First-principles data

At the r2SCAN level, an O-for-P substitution (next to 1 Nb and 5 Ta) in tantalum niobium phosphide (TaNbP2) [No. 7] (site fraction 1/16) shows an energy of substitution of -0.11 eV. According to HSE06, a neutral Pb monovacancy in Pb2GeBr6 [No. 162] (relative to the pure elements, supercell of 27 atoms) (remark: doubtful: it includes the strain energy of another functional's geometry) has a defect formation energy of 3.54 eV. At the r2SCAN+SOC level, the (11-20) facet of CaPdAgZn intermetallic [No. 160] (8.8 Å thick) shows a computed electronic band gap of 0.00 eV. At the PET-MAD-S 1.6 (machine-learned potential) level, the (100) facet of copper selenide (Cu8Se) [No. 139] (11.7 Å thick) shows a specific surface energy of 1.10 J/m2. According to MS-PBEl, the (010) facet of cadmium mercury telluride (Cd2HgTe3) [No. 44] (13.8 Å thick) has an E_vac − E_VBM of 5.01 eV. According to SevenNet-l3i5 (machine-learned potential), a neutral O interstitial in Y3ZnGa3Ge2 [P31m] (27-atom cell, from the pure elements) has a defect formation energy of -3.02 eV. At the HSE06 level, the (001) facet of zeta-Fe2N-type CV2 (12.5 Å thick) (remark: doubtful: it includes the strain energy of another functional's geometry) shows a specific surface energy of 3.34 J/m2. At the r2SCAN+SOC level, a Ge-for-Si substitution in BaAg2SiSTe3 [No. 8] (site fraction 1/4) (remark: doubtful: it includes the strain energy of another functional's geometry) shows an energy of substitution of 0.42 eV. According to HSE06, yttrium niobium nitride (YNbN2) [No. 194] has a computed min. direct gap of 0.758 eV. According to BEEF-vdW, Zr substituting for V (site 1 of 4) in CaV4O10 [Pm] (1 in 8) (remark: doubtful: it includes the strain energy of another functional's geometry) has an energy of substitution of -1.92 eV. At the r2SCANh level, LiTiIrSn intermetallic [No. 216] shows an absorption edge at α = 10 μm⁻¹ of 2.313 eV, a spectral reflectance at 589 nm of 44.61 %, an index of refraction at 589 nm of 5.022, an extinction coefficient at 589 nm of 0.007, an index of refraction at 193 nm of 2.487 and an extinction coefficient at 193 nm of 2.343. According to r2SCAN, Y3Pd3ZnCd2 intermetallic [No. 38] has an average bond length from Cd to its 4 closest atoms of 2.834 Å. According to PBEsol, the (0001) facet of CoNi2Al2 intermetallic [No. 166] (9.7 Å thick) has an electron work function of 4.79 eV. According to r2SCAN, the (100) surface of Zr4CoNi [I422] (6.3 Å film) has a computed electronic band gap of 0.00 eV. At the PBEsol level, Sr2La6Li3Mg intermetallic [No. 107] shows a mean atomic volume of 32.9 A^3/atom. At the vdW-DF2 level, a Pb-for-Sn substitution in tin zirconium niobium sulfide (SnZrNb2S8) [No. 156] (site fraction 1/4) shows a mean density of states in a window of roughly ±0.4 eV centred on E_F of 0.375 states/eV per atom.